Calculated properties

| Crystal | Symmetry | Functional | Remark | Result |
|---|---|---|---|---|
| Sb3O4F | Cc, no. 9 | HSE06 | - | calculated smallest valence-to-conduction band separation at the same k-point 3.75 eV; calculated band gap in the presence of spin-orbit coupling 3.52 eV; calculated direct gap E_g,dir with spin-orbit coupling included 3.72 eV |
| PrZnSbO | P4/nmm, no. 129 | HSE06 | 4f levels left out | calculated smallest valence-to-conduction band separation at the same k-point 0.75 eV |